DFT results

Compound; Theory; Remark; Enthalpy change of the reaction at 298 K [kJ mol⁻¹]
the gas-phase oxidative addition MoHCp(CO)2 + H2 → MoH3Cp(CO)2; r²SCAN-D4//ωB97X-D3(BJ); the same calculation in ωB97M-V missed its lab check on transition metals' reaction enthalpies; -112.5
gas-phase ligand-exchange reaction W(CH3)6 + SiH3N(CH3)2 → W(N(CH3)2)(CH3)5 + SiH3CH3; r²SCAN-D4//ωB97X-D3(BJ) (ωB97X-V for some structures); not checked against measurements; -77.0